We ran r²SCAN+rVV10 on CF on θ = 0.25 ML O (hcp hollows, 2×2) on Ru(0001) (molecular adsorption, coverage 0.99 nm⁻²) (remark: at best metastable, as a reacted form is lower in r2SCAN+rVV10) and found that its shortest C_ads–Ru_surf bond distance is 2.00 angstrom and its maximum adsorption-induced C–F bond length change is 0.044 angstrom.